With transition-state theory on HSE06-D3(BJ)//r²SCAN+rVV10, we obtain for the reaction Cl* + H* → HCl(g) (recombinative desorption) with one atom from each of two neighbouring top atoms that aren't dimerised (SiH-Cl and SiH-H) on otherwise H-covered 2×1 Si(001) under an in-plane strain of −1.5% (cell cross-section 2.29 nm² parallel to the surface) (remark: r2SCAN+rVV10 missed its lab check on barriers; a lower path may exist) a log10 of the rate constant of crossing the barrier in s⁻¹ (400 °C) of -2.7, a log10 of the rate constant of crossing the barrier in s⁻¹ (600 °C) of 0.9, a log10 of the rate constant of crossing the barrier in s⁻¹ (800 °C) of 3.1 and a log10 of the rate constant of crossing the barrier in s⁻¹ (1000 °C) of 4.7.

With transition-state theory on r²SCAN+rVV10, we obtain for the etch step (*O)2Si(OH)2 + HF(g) + H2O(g) → (*O)2SiF(OH) + H2O(g) + H2O(g) (HF replacing OH, with H2O as the proton's relay) on α-quartz SiO2(0001) with 9.7 geminal silanols per nm² (1.44 nm² cell) (remark: this method missed its lab check on barriers; the products lie above the transition state) a log10 of the rate constant of crossing the barrier in s⁻¹ (from the adsorbed state, 25 °C) of -0.3, a log10 of the rate constant of crossing the barrier in s⁻¹ (from the adsorbed state, 250 °C) of 4.4 and a log10 of the rate constant of crossing the barrier in s⁻¹ (from the adsorbed state, 600 °C) of 6.9.

Calculations on the reaction Ge2H6(g) → Ge2H5* + H* (dissociative adsorption) at the two atoms of one dimer (bare Ge and bare Ge) on bare silicon (001) wafer surface, 2×1 reconstructed (cell cross-section 2.36 nm² parallel to the surface) with transition-state theory on rev-vdW-DF2//r²SCAN+rVV10 (remark: r2SCAN+rVV10 missed its lab check on barriers; a barrierless path may exist) yield a log10 of the rate constant of crossing the barrier in s⁻¹ (from the adsorbed state, 800 °C) of 9.2 and a log10 of the rate constant of crossing the barrier in s⁻¹ (from the adsorbed state, 1000 °C) of 9.6.